First-principles data

SiMe3(NHSiMe3) adsorbed on amorphous SiO2 with 2.1 OSiMe3 and 2.1 OH per nm², coverage 0.69 per nm², intact by ωB97M-V//r²SCAN+rVV10 (remark: not checked against measurements; one small patch, and a learned potential made the glass; the surface is metastable, as it has a lower form) -> adsorption energy (negative if bound) -0.88 eV
SiH3(NMe2) adsorbed on chlorinated monoclinic HfO2(-111), with 2.3 terminal Cl and 6.9 bridging Cl per nm², coverage 0.76 per nm², intact by r²SCAN+rVV10 (remark: not checked against measurements) -> adsorption energy (negative if bound) -0.43 eV
HNEtMe adsorbed on bare α-Al2O3(0001), coverage 0.73 per nm², intact by ωB97M-V//r²SCAN+rVV10 -> adsorption energy (negative if bound) -2.29 eV
SiMe3Cl adsorbed on Si(100)-(2×1), with one OH and one H on each dimer, and every OH on the same side of the row, associative (non-dissociative) adsorption at 0.85 nm⁻² by RPA+rSE@PBEsol//r²SCAN+rVV10 (remark: not checked against measurements) -> adsorption energy (negative if bound) -0.48 eV